rev-vdW-DF2 predicts that S₇Sb₂ [P1̄] has a volume of 25.8 Å³ per atom.